First-principles data

Crystal & Symmetry & Functional & Result \\
\hline
Al2CuAg & #156 & LDA & density of states within about 0.2 eV of the Fermi energy 0.274 states/eV per atom; avg. Fermi velocity vF 8.716 10⁵ m/s \\
GaSrGeH & #156 & PBE & minimum optical phonon frequency ω_min at the Γ point (imaginary modes negative) 108.8 cm⁻¹ \\